DFT results

Task: estimate the r2SCAN meta-GGA result for Co2SbAsS2 in P2_1, No. 4 (+3% axial strain in the [001] direction) (remark: without LO-TO splitting).
Answer: highest optical phonon frequency at Γ 384 cm^-1